DFT results

According to rev-vdW-DF2, Sn(NMe2)4 adsorbed on bare Mo(110) (coverage 0.89 per nm², intact) (remark: at best metastable, as a reacted form is lower in r2SCAN+rVV10) has a length of the shortest adsorbate-to-surface N-Mo bond of 2.22 Å.